{"compound": "NV⁻ center in 3C-SiC with Ge at a back site under (+0.5, +0.5, 0)% strain", "method": "VASP (PBE)", "axial ZFS parameter [MHz]": 1600, "rhombic zero-field splitting [MHz]": 78.9, "isotropic hyperfine coupling of ¹³C at C1 [MHz]": 49.3}